otherwise H-terminated 4H-SiC(0001) with bilayer steps, reaction Al(CH3)3(g) → Al(CH3)2* + CH3* (dissociative adsorption) at two neighbouring atoms of a step's edge (bare C and bare C), 2.62 nm² supercell by rev-vdW-DF2//r²SCAN+rVV10 (remark: not checked against measurements) -> ΔE_ads before reaction (negative if bound) -0.46 eV, ΔE_rxn from the separated reactants to the product -3.30 eV
F-terminated Si(111) with one F per top-layer Si atom, etch step (*Si)3Si• + XeF2(g) → (*Si)3SiF + XeF(g) (the dangling bond taking F from XeF2), 1.15 nm² supercell by rev-vdW-DF2//r²SCAN+rVV10 (remark: not checked against measurements) -> adsorption energy of the reactant in the initial state, negative when bound -0.17 eV, ΔE (separated reactants → separated products) -2.90 eV, E(adsorbed products) − E(separated reactants) -2.99 eV, E_des of the gaseous product 0.08 eV
α-quartz SiO2(0001) with 9.7 geminal silanols per nm², etch step (*O)SiF3 + CF2(g) → SiF3-CF2-*O (CF2 inserting into the Si-O back bond; once the site has reacted with 1 HF), 1.44 nm² cell by RPBE//r²SCAN+rVV10 (remark: not checked against measurements) -> adsorption energy of the reactant in the initial state, negative when bound -0.03 eV, ΔE from the separated reactants to the product 0.16 eV
hydroxylated MgO(111), with 13.1 bridging OH per nm², reaction O-H* + MgCp2 → O-Mg(C5H5)* + CpH (first ligand exchange), 0.91 nm² cell by ωB97M-V//r²SCAN+rVV10 (remark: not checked against measurements) -> ΔE_ads before reaction (negative if bound) -1.50 eV, energy of the separated products relative to the separated reactants -0.89 eV, reaction energy excluding product desorption (separated reactants to adsorbed products) -1.29 eV, product desorption energy 0.40 eV